Computed values

[RPBE//r2SCAN+rVV10] Si(001)-(2×1):Cl surface, apart from the reacting sites, reaction BH3(g) → BH2* + H* (dissociative adsorption) at the two atoms of one dimer (bare Si and bare Si), lateral cell area of 2.36 nm² (remark: not checked against measurements): reaction energy ΔE, separated reactants → product = -1.72 eV
[r2SCAN+rVV10//rev-vdW-DF2] the reaction Mo(NH3)F4* → Mo(NH2)F4* + H* on Mo/N-terminated β-Mo2N(001) (remark: the same calculation in rev-vdW-DF2 missed its lab check; may include the slab's own magnetism): E_TS − E_IS, with the adsorbed reactant as initial state = 1.15 eV
[HSE06 hybrid DFT] oxygen vacancy with incorporated hydrogen near the interface of amorphous SiO2 on amorphous InGaZnO4, model 2, within non-crystalline InGaZnO4, 0.5 Å from interface no. 2 (remark: one site in one model; the defect moves or rebonds away from this site; a lower structure may be missing; not checked against measurements): detachment energy of hydrogen as a free atom when the Fermi level lies at the conduction band edge of amorphous InGaZnO4 = 2.35 eV
[PW6B95-D3(BJ)//ωB97X-D3(BJ)] the reactant complex of the gas-phase abstraction Ir(MeCp)(chd) + OH → Ir(cyclo[C(CH2)CHCHCHCH])(chd) + H2O, doublet; chd: 1,3-cyclohexadiene (remark: not checked against measurements): ΔH_298 with respect to the isolated reactants = -69.0 kJ mol⁻¹
[ωB97M-V//ωB97X-D3(BJ)] gaseous MgCl(NHtBu), name: (tert-butylamido)chloromagnesium (remark: not checked against measurements): vertical IP = 8.11 eV, adiabatic IE = 7.85 eV, adiabatic EA = 0.54 eV, vertical detachment energy (VDE) of the anion = 1.22 eV
[HSE06 on r2SCAN geometries] amorphous 4:1:1 indium-gallium-zinc oxide, O atom (bonded to 1 In, 2 Ga and 1 Zn; 3.60 Å from the defect) at an O vacancy holding one H (charge +1; as H on metal; the missing O was bonded to 2 In and 1 Ga; nearest metals In at 2.0 Å, In at 2.2 Å, Ga at 2.9 Å, In at 3.3 Å and In at 3.9 Å) (remark: such values missed their lab check; a learned potential made the glass; includes a lasting rearrangement of the glass): oxygen-17 quadrupolar coupling C_Q = 4.82 MHz
[LAK on r2SCAN geometries] amorphous InGaZnO4, O atom (bonded to 1 In, 1 Ga and 2 Zn; 3.96 Å from the defect) at an O vacancy holding one H (charge +1; as H on metal; the missing O was bonded to 1 In, 1 Ga and 2 Zn; nearest metals Zn at 2.1 Å, Ga at 2.1 Å, In at 2.1 Å, Zn at 2.3 Å and Zn at 3.3 Å) (remark: such values missed their lab check; a learned potential made the glass): oxygen-17 quadrupolar coupling C_Q = -2.25 MHz
[r2SCAN-D4/SMD//B3LYP-D4] aqueous cleavage of the Si-N bond of SiCl(OH)2-NHSiH3 (a cluster model of nitride with leftover Cl) by water (helped by H3PO4), with 3 extra explicit water molecules and 1 M etchant, via an associative route (remark: this method missed its lab check; the change with temperature is unreliable; ωB97M-V's Si-N barriers are far below those from measured etch rates): log10 of the Eyring rate constant per bond (s⁻¹) at 80 °C and 1 M etchant = 4.9, log10 of the Eyring rate constant per bond (s⁻¹) at 160 °C and 1 M etchant = 4.3
[r2SCAN + SOC + Boltzmann transport with a constant mean free path] TlTe (thallium monotelluride) (I4/mcm, No. 140), cell and coordinates from the r²SCAN meta-GGA (remark: not checked against measurements; without dispersion, so weakly bound layers or chains may lie too far apart): orbital contribution to the transverse MR ratio (3-axis avg., B·λ = 100 T·nm) = 2.7 %, orbital contribution to the transverse MR ratio (3-axis avg., B·λ = 1000 T·nm) = 49 %, orbital Δρ_∥/ρ_0 averaged over three axes at Bℓ = 100 T·nm = 1.4 %, orbital Δρ_∥/ρ_0 averaged over three axes at Bℓ = 1000 T·nm = 12 %
[transition-state theory on r2SCAN+rVV10] amorphous silicon oxycarbide with 9% C and no H (modelled as Si42C10O64), reaction Si-C + H2O → Si-OH + H-C of one molecule with one Si-C bond, at one 1.98 Å bond picked for a low product, with the attacked Si bonded to 3 O and 1 C, and the leaving C to 4 Si at angles of 108°, 108° and 120° to the bond (remark: not checked against measurements; the glass is a bond-switching model; other bonds change too; may be several orders of magnitude too high; the highest of 3 saddles; rough, as the saddle's unstable mode wasn't resolved; a higher saddle may lie on the way; no tunnelling or back reaction): log10 of the number of reactions per bond per second at 25 °C when equilibrated with the gas at 1 bar = -9.2
[transition-state theory on optB88-vdW//r2SCAN+rVV10] amorphous Al2O3 with 7.2 OH/nm², MoO2Cl2 adsorbed on a full inhibitor layer of butyl(dimethylamino)dimethylsilane (bound by SiMe2(nBu)(NMe2) + H* → SiC6H15* + C2H7N; 2.7 per nm²), surface cell area 1.11 nm², p = 10 Pa (remark: not checked against measurements; one patch of a glass that a learned potential made; the slab has a lower form; with estimated vibrations): log10 of the fractional coverage of physisorbed or chemisorbed intact molecules in equilibrium with the gas at 400 °C, not counting reactions = -9.1
[r2SCAN-D4//ωB97X-D3(BJ)] gas-phase dissociative electron attachment e⁻ + Br2 → Br⁻ + Br, parent molecule: bromine (remark: not checked against measurements): 0 K thermochemical limit for the reaction = -1.34 eV